- PdInSb (P42/mmc): r2SCAN bulk modulus B 89 GPa
- AgTa2O6 (Pbcn): r2SCAN bulk modulus B 134 GPa
- Al2Si2O7 (P21/c): r2SCAN bulk modulus B 150 GPa
- Li2SiSe2S (Cmc21): r2SCAN bulk modulus B 35 GPa